DFT results

When In5SiS4 (I4/m) is calculated with PET-OMAD-S (machine-learned potential), the shear modulus (Hill average) is 29.04 GPa, the Young's modulus (Hill average) is 75.18 GPa, the elastic constant C11 is 112.1 GPa, the elastic constant C12 is 40.42 GPa, the elastic constant C13 is 32.55 GPa and the elastic constant C33 is 113.4 GPa.

When ScAl<sub>6</sub>GaN<sub>8</sub> (P3m1) is calculated with DFT (r2SCAN), the shear modulus (Hill average) is 96.93 GPa, the Young's modulus (Hill average) is 250.1 GPa, the elastic constant C11 is 366.4 GPa, the elastic constant C12 is 128.5 GPa and the elastic constant C13 is 109.4 GPa.

When TiFe<sub>4</sub>Ir (F-43m) is calculated with MACE-MPA-0 (machine-learned potential), the shear modulus (Hill average) is 84.28 GPa, the Young's modulus (Hill average) is 210.8 GPa, the elastic constant C11 is 248.4 GPa, the elastic constant C12 is 86.80 GPa, the elastic constant C44 is 86.68 GPa and the Poisson's ratio (Hill average) is 0.250.

We ran PET-OMAD-S (machine-learned potential) on BaSbO3 (Pm-3m) (at 2 GPa) and found that its shear modulus (Hill average) is 74.57 GPa, its Young's modulus (Hill average) is 187.9 GPa, its elastic constant C11 is 256.8 GPa, its elastic constant C12 is 67.44 GPa, its elastic constant C44 is 63.53 GPa and its Poisson's ratio (Hill average) is 0.260.

When Ba<sub>2</sub>NiAg<sub>3</sub>Si<sub>2</sub> (P3m1) is calculated with MACE-MPA-0 (machine-learned potential), the shear modulus (Hill average) is 19.86 GPa, the Young's modulus (Hill average) is 52.55 GPa, the elastic constant C11 is 97.82 GPa, the elastic constant C12 is 50.80 GPa, the elastic constant C13 is 26.55 GPa and the elastic constant C33 is 63.23 GPa.

We ran MACE-MPA-0 (machine-learned potential) on orthorhombic TiAlO₃ (Pnma) and found that its shear modulus (Hill average) is 99.08 GPa, its Young's modulus (Hill average) is 257.7 GPa, its Poisson's ratio (Hill average) is 0.300, its longitudinal speed of sound in a polycrystal is 8.820 km/s, its transverse speed of sound in a polycrystal is 4.710 km/s and its elastic Debye temperature is 749.3 K.

When HfAu4Hg (C2/m) is calculated with MACE-MPA-0 (machine-learned potential) (remark: doubtful: it relaxed to a cell whose proportions differ from the given one's by over 8%), the shear modulus (Hill average) is 25.35 GPa, the Young's modulus (Hill average) is 70.01 GPa, the Poisson's ratio (Hill average) is 0.381, the longitudinal speed of sound in a polycrystal is 2.821 km/s, the transverse speed of sound in a polycrystal is 1.236 km/s and the elastic Debye temperature is 154.5 K.

We ran SevenNet-l3i5 (machine-learned potential) on PbGe<sub>2</sub>Br<sub>6</sub> (C2/m) and found that its shear modulus (Hill average) is 1.52 GPa, its Young's modulus (Hill average) is 3.67 GPa, its Poisson's ratio (Hill average) is 0.202, its longitudinal speed of sound in a polycrystal is 1.141 km/s, its transverse speed of sound in a polycrystal is 0.697 km/s and its elastic Debye temperature is 62.67 K.